Within PBEsol, Sn_Al at the Σ5(310)[001] STGB in NiAl (CsCl structure) (solute coverage 1.29 atoms/nm²) (remark: not checked against measurements) is found to have an E_seg (best site, relative to the matching site in bulk NiAl, negative if bound) of -0.81 eV.